DFT results

* ZrSi2CGe2 [Imm2], +1.5% biaxial strain in the (100) plane: PET-OMat-S (machine-learned potential) lowest zone-center optical phonon frequency (negative if imaginary) 55.43 cm⁻¹
* ordered ZrIn0.5Al0.5 [P4/mmm], +0.5% equibiaxial strain in (100): r²SCAN lowest zone-center optical phonon frequency (negative if imaginary) 100.2 cm⁻¹
* Ta3Pd2 [I4/mmm], -1% biaxial strain in the (001) plane: HSE06 lowest zone-center optical phonon frequency (negative if imaginary) 104.2 cm⁻¹
* Mo4InC2As [P-6m2]: PET-OMAD-S (machine-learned potential) lowest zone-center optical phonon frequency (negative if imaginary) 69.37 cm⁻¹
* NaSr2InI2Br4 [P1], at 2 GPa: r²SCAN+D3(BJ) lowest zone-center optical phonon frequency (negative if imaginary) 35.63 cm⁻¹, average high-frequency dielectric constant 3.882, long-wavelength index of refraction (isotropic average) 1.970
* NbCo2Zn [Fm-3m]: HSE06 (remark: doubtful) lowest zone-center optical phonon frequency (negative if imaginary) 187.2 cm⁻¹
* famatinite Cu3SbS4 [I-42m], ε_[100] = +1%, uniaxial: PBEsol lowest zone-center optical phonon frequency (negative if imaginary) 74.26 cm⁻¹
* Pb2O3 [P21/c], at 4 GPa: r²SCAN lowest zone-center optical phonon frequency (negative if imaginary) 45.25 cm⁻¹, average high-frequency dielectric constant 6.647, long-wavelength index of refraction (isotropic average) 2.578
* ordered Ga0.75Al0.25N [R3m]: PET-OMAD-S+D3(BJ) (machine-learned potential) lowest zone-center optical phonon frequency (negative if imaginary) 100.9 cm⁻¹, average lattice thermal conductivity at 300 K 122.2 W m⁻¹ K⁻¹, lattice thermal conductivity perpendicular to the c axis at 300 K 143.7 W m⁻¹ K⁻¹, average lattice thermal conductivity of the isotopically pure crystal at 300 K 135.1 W m⁻¹ K⁻¹
* NaBiSe2 [R-3m], on the lattice of NaErSe2: PET-OMat-S (machine-learned potential) lowest zone-center optical phonon frequency (negative if imaginary) 84.01 cm⁻¹
* NiPtF6 [R-3], +1.5% equibiaxial strain in (10-10): PBEsol lowest zone-center optical phonon frequency (negative if imaginary) 140.3 cm⁻¹
* SrAg2GeS4 [I222]: PBEsol lowest zone-center optical phonon frequency (negative if imaginary) 50.09 cm⁻¹, average lattice thermal conductivity at 300 K 0.692 W m⁻¹ K⁻¹, average lattice thermal conductivity of the isotopically pure crystal at 300 K 0.694 W m⁻¹ K⁻¹